Relaxed structures from a DFT study of an O vacancy near the interface of Al2O3 on GaN(0001)

They can include metastable forms and reference structures, such as a clean host or a free molecule. Learned potentials proposed many of the starting structures, and made any amorphous part.

A reaction's end (Al52Ga75H5N75O78, charge +1), relaxed in r2SCAN:
285
Lattice="11.4785 0 0 -0.4415 11.47 0 -0.3313 -0.3754 23.6772" pbc="T T T"
N 8.754 2.455 0.14
N 2.541 3.995 0.064
N 7.877 5.491 0.056
N 0.798 10.075 0.063
N 6.545 0.174 0.235
N 0.339 1.684 0.214
N 10.969 4.769 0.159
N 4.754 6.27 0.174
N 6.968 8.556 0.159
N 3.912 9.373 0.189
N 1.694 7.056 0.262
N 10.05 7.824 0.304
N 9.166 10.886 0.297
Ga 5.164 1.48 0.678
Ga 2.156 2.196 0.719
Ga 7.366 3.737 0.7
Ga 10.485 2.999 0.808
Ga 4.318 4.472 0.756
Ga 1.244 5.237 0.814
Ga 9.588 5.999 0.827
Ga 6.565 6.75 0.782
Ga 3.487 7.578 0.826
Ga 5.675 9.83 0.837
Ga 2.547 10.626 0.757
Ga 10.975 11.332 0.819
Ga 8.305 0.725 0.867
Ga 0.346 8.344 0.851
Ga 8.692 9.078 0.898
N 5.184 1.442 2.663
N 2.112 2.202 2.681
N 10.502 2.968 2.746
N 7.393 3.726 2.685
N 4.307 4.488 2.712
N 6.532 6.785 2.737
N 2.542 10.621 2.714
N 8.287 0.689 2.787
N 1.234 5.258 2.751
N 9.613 6.011 2.769
N 3.438 7.563 2.759
N 0.354 8.323 2.781
N 8.722 9.088 2.816
N 5.648 9.854 2.768
N 10.954 11.371 2.754
Ga 3.432 0.935 3.349
Ga 5.637 3.213 3.341
Ga 6.505 0.184 3.375
Ga 0.354 1.692 3.374
Ga 8.723 2.48 3.385
Ga 2.551 3.973 3.372
Ga 10.945 4.747 3.399
Ga 7.838 5.497 3.373
Ga 4.762 6.272 3.362
Ga 1.676 7.04 3.401
Ga 10.057 7.8 3.402
Ga 6.954 8.567 3.413
Ga 3.87 9.356 3.379
Ga 0.796 10.107 3.409
Ga 9.177 10.88 3.409
N 6.508 0.179 5.321
N 3.418 0.932 5.305
N 0.341 1.687 5.326
N 8.728 2.466 5.336
N 5.634 3.22 5.297
N 2.535 3.978 5.326
N 10.936 4.745 5.348
N 7.837 5.511 5.321
N 4.751 6.285 5.314
N 1.659 7.036 5.345
N 10.053 7.803 5.348
N 3.86 9.351 5.327
N 0.777 10.099 5.348
N 6.956 8.584 5.353
N 9.173 10.877 5.353
Ga 4.309 4.495 5.931
Ga 11.382 -0.093 5.991
Ga 8.276 0.676 5.969
Ga 5.178 1.444 5.952
Ga 2.097 2.194 5.977
Ga 10.498 2.957 5.979
Ga 7.394 3.732 5.961
Ga 1.218 5.256 5.988
Ga 9.6 6.018 5.968
Ga 6.519 6.792 5.955
Ga 3.425 7.562 5.954
Ga 0.337 8.314 5.987
Ga 8.734 9.087 5.978
Ga 5.625 9.868 5.965
Ga 2.537 10.623 5.973
N -0.091 -0.106 7.942
N 8.272 0.665 7.921
N 5.161 1.448 7.898
N 2.083 2.191 7.938
N 10.498 2.946 7.938
N 7.391 3.733 7.911
N 4.303 4.506 7.875
N 9.588 6.015 7.916
N 6.521 6.812 7.899
N 3.412 7.568 7.903
N 0.333 8.304 7.938
N 8.745 9.086 7.926
N 5.616 9.884 7.912
N 2.519 10.62 7.919
N 1.201 5.254 7.957
Ga 8.717 2.447 8.541
Ga 5.614 3.226 8.516
Ga 2.557 3.976 8.53
Ga 4.75 6.295 8.491
Ga 6.957 8.616 8.516
Ga 3.849 9.358 8.538
Ga 6.492 0.203 8.567
Ga 3.413 0.918 8.573
Ga 0.326 1.659 8.608
Ga 10.887 4.742 8.566
Ga 7.821 5.524 8.551
Ga 1.663 7.049 8.57
Ga 10.049 7.785 8.572
Ga 0.776 10.076 8.601
Ga 9.176 10.876 8.57
N 4.754 6.316 10.418
N 6.457 0.263 10.522
N 3.385 0.907 10.53
N 8.713 2.451 10.482
N 5.6 3.244 10.454
N 2.58 3.972 10.489
N 10.852 4.738 10.541
N 7.782 5.532 10.514
N 10.047 7.753 10.525
N 6.958 8.671 10.451
N 3.835 9.372 10.478
N 9.192 10.887 10.515
N 0.311 1.624 10.601
N 1.679 7.019 10.558
N 0.783 10.011 10.563
Ga 7.367 3.718 11.045
Ga 1.199 5.207 10.988
Ga 2.095 2.195 11.123
Ga 10.45 2.923 11.123
Ga 4.348 4.556 11.07
Ga 6.482 6.873 11.061
Ga 3.466 7.59 11.08
Ga 8.749 9.111 11.066
Ga 5.604 9.934 11.072
Ga 8.259 0.666 11.18
Ga 5.101 1.522 11.192
Ga 9.512 6.019 11.232
Ga 0.318 8.23 11.232
Ga 2.515 10.597 11.204
Ga -0.533 11.257 11.274
H 8.305 0.598 12.712
O 1.065 4.987 12.824
O 6.525 7.396 12.833
O 7.29 3.359 12.874
O 4.752 4.781 12.926
O 3.855 7.544 12.891
O 9.033 8.969 12.899
O 5.287 10.05 12.886
O 4.667 1.988 13
O 1.852 2.389 12.955
O 10.392 2.997 13.075
O 8.981 6.136 13.088
O 0.199 7.822 13.133
O -0.273 10.652 13.065
O 2.519 10.811 13.089
Al 8.089 7.686 13.624
Al 0.573 3.485 13.704
Al 5.607 3.336 13.771
Al 5.255 8.44 13.797
Al 8.718 2.923 13.883
Al 4.035 6.096 13.889
Al 0.837 6.355 13.905
Al 10.541 9.18 14.023
Al 4.111 10.953 13.984
Al 2.988 2.331 14.345
Al 1.095 11.07 14.287
O 8.643 1.349 14.734
O 2.433 6.161 14.718
Al 9.348 5.738 14.812
O 6.934 8.642 14.842
O -0.308 5.339 14.873
O 5.552 0.514 15.027
O 0.396 0.798 15.049
O 4.164 3.544 15.034
O 9.605 7.634 15.023
O 4.257 9.466 14.993
O 5.051 6.866 15.081
O 3.105 0.708 15.176
O 6.691 3.018 15.233
O 1.442 3.13 15.239
O 8.989 4.051 15.178
O 0.647 9.551 15.237
O 9.414 10.254 15.206
Al 10.139 0.516 15.294
Al 7.03 1.222 15.601
O 7.557 5.987 15.675
Al 7.901 9.703 15.908
Al 6.472 7.338 16.113
Al 7.483 4.261 16.305
Al 2.508 6.503 16.445
Al 4.499 0.884 16.526
Al 0.655 2.033 16.466
O 7.249 11.145 16.578
Al -0.149 5.214 16.663
Al 4.097 9.203 16.681
O 10.348 1.47 16.775
Al 4.336 3.939 16.752
O 0.786 6.71 16.81
Al 9.541 7.678 16.824
O 2.681 8.198 16.804
Al 0.932 8.799 16.834
O 9.758 5.951 17.076
O 7.952 8.35 17.076
O 6.163 1.504 17.222
O 3.836 2.372 17.408
O 0.065 3.636 17.444
O 5.927 4.54 17.377
O 3.206 5.21 17.411
O 5.356 8.09 17.363
O 10.694 8.835 17.466
O 4.009 10.791 17.497
O 1.475 1.249 17.79
O 8.555 3.87 17.775
Al 9.604 2.492 17.981
H 11.124 -0.178 18.06
Al 7.15 0.427 18.092
O 1.54 9.741 18.375
O 8.539 1.214 18.745
Al 9.086 5.424 18.751
Al 1.687 -0.052 18.867
O -0.608 11.091 19.005
Al 5.093 7.696 19.073
Al 3.488 2.375 19.156
Al 5.941 4.673 19.199
Al 10.148 9.039 19.169
O 2.186 3.644 19.348
O 9.653 7.243 19.276
O 5.942 10.847 19.282
O 10.639 2.199 19.442
Al 0.352 3.509 19.356
O 10.76 4.994 19.427
Al 2.939 5.335 19.365
O 4.667 6.019 19.406
O 3.761 8.832 19.428
Al 4.13 10.657 19.388
O 3.317 0.567 19.547
O 1.675 6.643 19.458
O 8.754 10.159 19.451
Al 1.95 8.456 19.65
Al 9.861 0.558 19.719
O 4.944 3.277 19.733
O 7.562 5.224 19.732
Al -0.164 6.659 19.916
O 6.524 8.133 19.938
Al 7.139 9.728 19.895
O 0.135 8.523 20.09
O 0.553 3.638 21.293
O 3.071 5.129 21.285
O 3.948 10.651 21.313
O 9.384 0.647 21.438
O 6.779 2.066 21.373
O 3.413 2.266 21.449
O 2.055 8.649 21.471
Al 5.312 2.951 21.618
O 8.993 3.859 21.593
O 5.831 4.791 21.569
O 10.827 6.292 21.628
Al 3.068 0.432 21.697
Al 7.622 5.14 21.69
O 4.842 7.654 21.733
O 10.026 9.242 21.742
O 7.247 9.784 21.66
O 8.02 6.923 21.753
Al 0.503 9.62 21.793
Al 8.381 2.146 21.948
Al 2.249 3.638 21.855
Al 6.644 8.082 21.906
Al 10.637 4.499 21.972
Al 4.49 5.905 21.996
Al 3.675 9.015 22.018
Al 9.637 7.508 22.156
Al 8.789 10.474 22.163
H 6.258 -0.226 22.892
H -0.013 1.282 22.87
H 1.351 6.708 22.919
N 5.267 2.864 23.647
N 3.087 0.519 23.657

A reaction's end (Al52Ga75H5N75O78, charge +1), relaxed in r2SCAN:
285
Lattice="11.4785 0 0 -0.4415 11.47 0 -0.3313 -0.3754 23.6772" pbc="T T T"
N 2.549 3.984 0.05
N 7.881 5.487 0.048
N 0.796 10.051 0.045
N 8.758 2.449 0.122
N 10.974 4.762 0.144
N 6.986 8.555 0.142
N 6.552 0.165 0.228
N 0.345 1.677 0.205
N 4.764 6.258 0.163
N 3.929 9.356 0.19
N 1.687 7.033 0.288
N 10.057 7.829 0.267
N 9.168 10.886 0.274
Ga 5.169 1.469 0.677
Ga 2.165 2.185 0.711
Ga 7.372 3.729 0.686
Ga 4.322 4.46 0.749
Ga 2.547 10.613 0.742
Ga 10.485 2.995 0.796
Ga 1.243 5.203 0.828
Ga 9.597 6.002 0.806
Ga 6.576 6.751 0.774
Ga 3.494 7.556 0.823
Ga 5.699 9.823 0.845
Ga 10.973 11.326 0.811
Ga 8.312 0.724 0.858
Ga 0.336 8.336 0.853
Ga 8.706 9.076 0.88
N 5.189 1.434 2.66
N 2.115 2.193 2.674
N 10.502 2.961 2.736
N 7.396 3.72 2.673
N 4.31 4.479 2.704
N 6.534 6.78 2.727
N 3.438 7.551 2.75
N 2.543 10.608 2.701
N 10.956 11.364 2.744
N 8.29 0.682 2.778
N 1.235 5.241 2.757
N 9.617 6.007 2.752
N 0.353 8.314 2.78
N 8.728 9.082 2.802
N 5.653 9.846 2.767
Ga 3.434 0.923 3.34
Ga 5.641 3.206 3.335
Ga 6.51 0.178 3.372
Ga 0.356 1.687 3.367
Ga 8.724 2.474 3.378
Ga 2.557 3.96 3.373
Ga 10.942 4.739 3.395
Ga 7.842 5.491 3.361
Ga 4.766 6.263 3.357
Ga 1.675 7.029 3.398
Ga 10.057 7.793 3.4
Ga 6.962 8.559 3.409
Ga 3.871 9.345 3.372
Ga 0.798 10.098 3.403
Ga 9.179 10.873 3.402
N 6.509 0.173 5.315
N 3.418 0.924 5.296
N 0.34 1.682 5.319
N 8.728 2.461 5.328
N 5.635 3.215 5.291
N 2.537 3.97 5.325
N 10.934 4.739 5.343
N 7.838 5.506 5.311
N 4.752 6.278 5.307
N 1.659 7.029 5.34
N 10.053 7.797 5.343
N 6.958 8.578 5.346
N 3.861 9.343 5.318
N 0.778 10.093 5.341
N 9.175 10.871 5.345
Ga 5.178 1.439 5.946
Ga 4.31 4.489 5.93
Ga 8.277 0.672 5.963
Ga 2.098 2.187 5.974
Ga 10.497 2.952 5.976
Ga 7.394 3.728 5.956
Ga 1.217 5.248 5.985
Ga 9.599 6.013 5.966
Ga 6.52 6.786 5.951
Ga 3.425 7.555 5.952
Ga 0.338 8.308 5.983
Ga 8.735 9.082 5.974
Ga 5.625 9.861 5.958
Ga 2.538 10.616 5.967
Ga 10.941 11.372 5.985
N -0.091 -0.11 7.935
N 8.272 0.662 7.913
N 5.159 1.445 7.891
N 2.081 2.187 7.934
N 10.495 2.942 7.933
N 7.389 3.73 7.906
N 4.3 4.502 7.872
N 9.585 6.011 7.913
N 6.519 6.808 7.896
N 3.411 7.562 7.9
N 0.332 8.3 7.933
N 8.744 9.082 7.92
N 5.614 9.878 7.903
N 2.518 10.615 7.911
N 1.198 5.249 7.953
Ga 8.714 2.443 8.539
Ga 5.612 3.222 8.514
Ga 2.554 3.972 8.529
Ga 4.749 6.29 8.492
Ga 6.955 8.613 8.512
Ga 3.847 9.355 8.534
Ga 6.491 0.199 8.558
Ga 3.412 0.913 8.567
Ga 0.323 1.656 8.606
Ga 10.884 4.738 8.565
Ga 7.819 5.521 8.552
Ga 1.66 7.044 8.569
Ga 10.047 7.782 8.569
Ga 0.775 10.072 8.598
Ga 9.175 10.874 8.564
N 4.751 6.311 10.421
N 6.956 8.671 10.446
N 6.454 0.259 10.508
N 3.384 0.903 10.522
N 8.705 2.448 10.478
N 5.595 3.243 10.451
N 2.574 3.971 10.489
N 10.844 4.737 10.539
N 7.778 5.53 10.514
N 10.043 7.754 10.521
N 3.831 9.37 10.473
N 9.192 10.887 10.505
N 0.306 1.625 10.597
N 1.674 7.016 10.556
N 0.78 10.009 10.558
Ga 7.362 3.715 11.047
Ga 1.192 5.204 10.99
Ga 2.094 2.189 11.116
Ga 10.44 2.921 11.122
Ga 4.343 4.55 11.076
Ga 6.479 6.875 11.06
Ga 3.461 7.589 11.076
Ga 8.748 9.113 11.061
Ga 5.599 9.935 11.068
Ga 8.254 0.661 11.175
Ga 5.102 1.516 11.186
Ga 9.507 6.023 11.233
Ga 0.314 8.23 11.233
Ga 2.511 10.595 11.203
Ga -0.536 11.256 11.272
H 8.289 0.572 12.703
O 1.04 4.981 12.826
O 6.518 7.411 12.829
O 1.851 2.378 12.947
O 7.282 3.365 12.876
O 4.731 4.765 12.943
O 3.851 7.551 12.885
O 9.032 8.984 12.896
O 5.277 10.064 12.88
O 4.679 1.965 12.992
O 10.377 2.998 13.073
O 8.97 6.163 13.089
O 0.191 7.82 13.127
O -0.276 10.657 13.058
O 2.509 10.817 13.084
Al 8.08 7.712 13.62
Al 0.563 3.465 13.684
Al 5.599 3.318 13.78
Al 5.247 8.456 13.793
Al 8.703 2.934 13.898
Al 4.038 6.107 13.883
Al 0.826 6.355 13.906
Al 10.536 9.193 14.028
Al 4.099 10.974 13.98
Al 1.081 11.079 14.289
Al 2.958 2.325 14.363
O 8.615 1.34 14.703
O 2.433 6.151 14.706
Al 9.332 5.766 14.81
O 6.932 8.66 14.836
O -0.332 5.379 14.889
O 5.539 0.524 15.037
O 9.597 7.657 15.05
O 4.25 9.48 14.987
O 0.38 0.803 15.053
O 4.165 3.492 15.062
O 5.053 6.878 15.074
O 3.091 0.699 15.175
O 6.699 3.024 15.237
O 1.428 3.136 15.22
O 8.982 4.077 15.18
O 0.637 9.543 15.217
O 9.411 10.273 15.21
Al 10.122 0.542 15.304
Al 7.024 1.223 15.604
O 7.557 5.997 15.695
Al 7.901 9.719 15.909
Al 6.48 7.356 16.106
Al 7.482 4.271 16.315
Al 2.517 6.495 16.43
Al 4.489 0.887 16.532
Al 0.608 2.078 16.458
O 7.241 11.159 16.573
O 10.292 1.642 16.684
Al -0.16 5.266 16.671
Al 4.097 9.207 16.673
Al 4.329 3.898 16.779
O 0.792 6.754 16.78
O 2.697 8.185 16.801
Al 0.92 8.775 16.799
Al 9.542 7.736 16.869
O 7.934 8.367 17.078
O 6.16 1.508 17.233
O 9.766 6.011 17.153
O 5.358 8.092 17.349
O 5.918 4.513 17.394
O 3.203 5.196 17.406
O 3.812 2.338 17.459
O 0.151 3.727 17.457
O 10.718 8.858 17.519
O 3.991 10.796 17.492
O 1.396 1.258 17.767
O 8.555 3.902 17.791
Al 9.545 2.485 18.003
Al 7.154 0.428 18.101
O 1.529 9.719 18.316
Al 1.538 -0.091 18.769
O 8.553 1.194 18.756
Al 9.093 5.445 18.786
Al 5.117 7.683 19.052
Al 3.457 2.324 19.217
Al 5.945 4.65 19.213
Al 0.352 3.516 19.329
Al 2.949 5.313 19.334
Al 10.284 9.201 19.255
O 5.923 10.832 19.269
O 10.652 2.2 19.395
O 2.195 3.636 19.382
O 4.67 6.009 19.408
O 1.677 6.621 19.413
O 9.724 7.326 19.391
O 3.77 8.823 19.381
O 8.752 10.183 19.362
Al 4.099 10.652 19.362
O 10.742 4.997 19.491
Al 1.99 8.431 19.53
O -0.474 10.987 19.522
O 3.186 0.493 19.575
Al 9.955 0.507 19.677
O 7.559 5.237 19.742
O 4.933 3.254 19.75
Al 7.164 9.717 19.837
Al -0.147 6.672 19.936
O 6.551 8.118 19.907
O 0.279 8.539 20.208
O 0.554 3.608 21.291
O 3.057 5.161 21.296
O 3.943 10.59 21.296
O 9.393 0.658 21.409
O 6.785 2.038 21.365
O 3.387 2.216 21.422
O 2.288 8.288 21.453
Al 5.321 2.915 21.616
O 8.998 3.855 21.586
O 5.846 4.758 21.559
H 2.145 7.348 21.634
O 7.257 9.778 21.615
Al 3.021 0.337 21.709
Al 7.635 5.129 21.692
O 10.91 6.3 21.664
O 8.06 6.907 21.746
O 4.926 7.618 21.729
O 10.018 9.287 21.693
Al 2.251 3.622 21.832
Al 0.416 9.791 21.767
Al 8.397 2.13 21.918
Al 10.65 4.493 21.948
Al 6.703 8.071 21.879
Al 4.527 5.876 21.988
Al 3.815 8.988 22.048
Al 9.676 7.523 22.104
Al 8.769 10.505 22.136
H 6.27 -0.23 22.885
H -0.019 1.29 22.861
H 1.217 6.603 22.961
N 5.269 2.851 23.636
N 3.101 0.506 23.666

A reaction's end (Al52Ga75H5N75O78, charge +1), relaxed in r2SCAN:
285
Lattice="11.4785 0 0 -0.4415 11.47 0 -0.3313 -0.3754 23.6772" pbc="T T T"
N 2.549 3.991 0.049
N 7.885 5.489 0.043
N 8.764 2.45 0.127
N 10.975 4.767 0.136
N 6.976 8.557 0.137
N 0.802 10.055 0.062
N 6.556 0.171 0.231
N 0.352 1.673 0.2
N 4.762 6.267 0.163
N 3.92 9.367 0.176
N 1.698 7.05 0.252
N 10.053 7.816 0.307
N 9.169 10.883 0.283
Ga 5.186 1.481 0.692
Ga 2.166 2.196 0.713
Ga 7.379 3.734 0.69
Ga 4.325 4.471 0.749
Ga 10.493 2.997 0.796
Ga 1.247 5.227 0.805
Ga 9.593 5.987 0.823
Ga 6.574 6.75 0.771
Ga 3.495 7.572 0.819
Ga 5.685 9.825 0.83
Ga 2.557 10.616 0.753
Ga 10.974 11.324 0.814
Ga 8.316 0.724 0.863
Ga 0.346 8.326 0.864
Ga 8.693 9.078 0.892
N 5.192 1.439 2.664
N 2.118 2.198 2.672
N 10.508 2.964 2.735
N 7.4 3.723 2.676
N 4.313 4.485 2.704
N 1.238 5.253 2.741
N 6.538 6.783 2.726
N 2.546 10.617 2.706
N 10.96 11.366 2.746
N 8.294 0.686 2.782
N 9.618 6.005 2.763
N 3.443 7.559 2.75
N 0.359 8.317 2.783
N 8.727 9.085 2.809
N 5.654 9.85 2.759
Ga 3.437 0.931 3.347
Ga 5.645 3.213 3.34
Ga 6.514 0.179 3.375
Ga 0.359 1.689 3.369
Ga 8.729 2.478 3.382
Ga 2.557 3.97 3.368
Ga 10.951 4.742 3.398
Ga 7.843 5.494 3.37
Ga 4.77 6.269 3.358
Ga 1.683 7.033 3.402
Ga 10.058 7.794 3.403
Ga 6.96 8.562 3.412
Ga 3.876 9.351 3.377
Ga 0.801 10.102 3.409
Ga 9.182 10.876 3.409
N 6.513 0.175 5.317
N 3.422 0.928 5.299
N 0.344 1.684 5.319
N 8.732 2.464 5.332
N 5.64 3.218 5.293
N 2.539 3.975 5.321
N 10.939 4.742 5.344
N 7.841 5.509 5.317
N 4.756 6.282 5.308
N 1.663 7.032 5.342
N 10.056 7.799 5.345
N 6.96 8.58 5.349
N 3.865 9.347 5.321
N 0.781 10.095 5.344
N 9.178 10.873 5.349
Ga 4.314 4.494 5.931
Ga 11.385 -0.096 5.99
Ga 8.281 0.674 5.969
Ga 5.183 1.442 5.95
Ga 2.101 2.191 5.975
Ga 10.502 2.955 5.98
Ga 7.399 3.731 5.964
Ga 1.221 5.252 5.991
Ga 9.603 6.015 5.972
Ga 6.524 6.788 5.96
Ga 3.43 7.558 5.956
Ga 0.34 8.31 5.988
Ga 8.738 9.083 5.981
Ga 5.63 9.864 5.965
Ga 2.541 10.619 5.972
N -0.09 -0.109 7.938
N 8.276 0.662 7.918
N 5.164 1.447 7.893
N 2.084 2.189 7.932
N 10.499 2.945 7.936
N 7.395 3.733 7.914
N 4.305 4.505 7.872
N 9.589 6.013 7.918
N 6.525 6.809 7.903
N 3.416 7.564 7.902
N 0.333 8.301 7.937
N 8.748 9.081 7.926
N 5.62 9.879 7.909
N 2.522 10.617 7.914
N 1.202 5.253 7.956
Ga 8.719 2.444 8.545
Ga 5.616 3.225 8.518
Ga 2.56 3.974 8.528
Ga 4.754 6.293 8.499
Ga 6.961 8.613 8.525
Ga 3.852 9.356 8.539
Ga 6.494 0.2 8.565
Ga 3.415 0.916 8.569
Ga 0.326 1.657 8.609
Ga 10.887 4.741 8.573
Ga 7.826 5.524 8.566
Ga 1.665 7.049 8.573
Ga 10.05 7.781 8.584
Ga 0.778 10.073 8.601
Ga 9.178 10.871 8.574
N 4.758 6.313 10.426
N 6.455 0.26 10.515
N 3.386 0.906 10.521
N 8.711 2.447 10.483
N 5.599 3.244 10.454
N 2.581 3.971 10.484
N 10.85 4.739 10.547
N 7.788 5.532 10.531
N 10.046 7.75 10.536
N 6.96 8.669 10.459
N 3.837 9.371 10.476
N 9.193 10.88 10.515
N 0.309 1.621 10.596
N 1.68 7.022 10.557
N 0.784 10.009 10.558
Ga 1.201 5.207 10.982
Ga 2.094 2.192 11.116
Ga 10.449 2.921 11.125
Ga 7.366 3.715 11.051
Ga 4.347 4.553 11.08
Ga 6.486 6.873 11.079
Ga 3.468 7.59 11.084
Ga 8.75 9.107 11.087
Ga 5.604 9.934 11.076
Ga 8.258 0.66 11.18
Ga 5.102 1.518 11.188
Ga 0.318 8.232 11.243
Ga 2.515 10.596 11.199
Ga 9.514 6.021 11.274
Ga -0.533 11.252 11.277
H 8.291 0.569 12.707
O 1.08 4.991 12.814
O 6.532 7.397 12.85
O 1.847 2.388 12.942
O 7.28 3.357 12.876
O 4.739 4.772 12.944
O 3.862 7.55 12.893
O 9.036 8.959 12.918
O 5.285 10.056 12.888
O 4.667 1.973 12.995
O 10.387 3.005 13.07
O 8.998 6.146 13.139
O 0.196 7.817 13.136
O -0.273 10.638 13.057
O 2.515 10.816 13.078
Al 0.567 3.496 13.691
Al 8.096 7.682 13.659
Al 5.6 3.32 13.778
Al 5.264 8.45 13.808
Al 8.713 2.938 13.886
Al 4.041 6.107 13.895
Al 0.84 6.354 13.899
Al 4.102 10.964 13.981
Al 10.535 9.174 14.056
Al 2.971 2.322 14.341
Al 1.084 11.071 14.276
O 8.624 1.342 14.697
O 2.435 6.159 14.72
O -0.291 5.33 14.863
Al 9.354 5.771 14.902
O 6.94 8.646 14.859
O 5.548 0.509 15.033
O 0.388 0.804 15.029
O 4.253 9.479 14.993
O 4.159 3.505 15.053
O 5.044 6.883 15.094
O 9.599 7.659 15.115
O 3.105 0.7 15.168
O 6.681 3.002 15.235
O 1.444 3.135 15.214
O 8.968 4.066 15.175
O 0.664 9.546 15.215
O 9.425 10.275 15.198
Al 10.13 0.537 15.283
Al 7.036 1.203 15.595
O 7.526 5.981 15.715
Al 7.946 9.68 15.924
Al 6.476 7.354 16.133
Al 7.463 4.249 16.295
Al 0.622 2.063 16.432
Al 2.519 6.505 16.442
Al 4.499 0.882 16.523
Al -0.109 5.221 16.64
O 7.264 11.132 16.567
O 10.309 1.612 16.682
Al 4.096 9.211 16.677
Al 4.315 3.906 16.768
O 0.786 6.742 16.804
O 2.692 8.197 16.803
Al 0.931 8.782 16.801
O 9.761 5.893 17.011
Al 9.551 7.667 17.029
O 7.931 8.346 17.112
O 6.172 1.482 17.23
O 3.828 2.337 17.449
O 0.179 3.691 17.444
O 5.905 4.504 17.385
O 3.19 5.196 17.415
O 5.343 8.101 17.372
O 10.72 8.925 17.458
O 3.969 10.798 17.513
O 1.433 1.241 17.724
O 8.528 3.843 17.776
Al 9.547 2.448 17.989
Al 7.169 0.4 18.089
O 1.524 9.7 18.37
Al 1.563 -0.089 18.734
Al 9.08 5.378 18.706
O 8.567 1.161 18.761
O 9.695 7.252 19.078
Al 5.094 7.688 19.072
Al 3.467 2.338 19.194
Al 5.937 4.652 19.194
Al 10.328 9.286 19.163
Al 0.356 3.511 19.312
O 5.936 10.809 19.261
O 10.661 2.192 19.388
O 2.196 3.625 19.383
O 10.73 4.971 19.431
Al 2.937 5.323 19.354
O 4.665 6.008 19.405
O 1.665 6.624 19.447
O 3.757 8.82 19.446
O 8.784 10.173 19.391
Al 4.104 10.645 19.378
O -0.436 11.016 19.53
O 3.162 0.508 19.62
Al 1.955 8.426 19.633
Al 9.973 0.515 19.699
O 4.942 3.251 19.749
O 7.562 5.217 19.718
Al 7.182 9.7 19.835
Al -0.205 6.657 19.858
O 6.53 8.116 19.929
O 0.144 8.476 20.137
O 0.547 3.625 21.283
O 3.071 5.136 21.284
O 3.985 10.66 21.316
O 9.411 0.651 21.424
O 6.783 2.046 21.375
O 2.066 8.715 21.45
H 1.592 -0.329 21.545
O 3.418 2.26 21.451
Al 5.336 2.956 21.62
O 8.989 3.846 21.578
O 5.839 4.787 21.562
O 10.793 6.297 21.587
O 7.278 9.774 21.613
Al 3.189 0.459 21.738
Al 7.631 5.133 21.669
O 8.025 6.92 21.731
O 4.846 7.651 21.722
Al 2.243 3.646 21.836
O 10.036 9.235 21.765
Al 0.449 9.468 21.831
Al 8.396 2.125 21.925
Al 10.63 4.496 21.939
Al 6.653 8.086 21.877
Al 4.497 5.902 21.985
Al 3.697 9.017 22.007
Al 8.792 10.487 22.144
Al 9.624 7.499 22.167
H 6.271 -0.222 22.887
H -0.029 1.292 22.858
H 1.353 6.69 22.91
N 5.275 2.861 23.643
N 3.11 0.515 23.661
